{"formula": "monoclinic Sc5GeS5(010) surface", "sg": "C2/m, no. 12", "case": "7.8 Å film", "xc": "GGA-PBEsol", "work function [eV]": 3.79}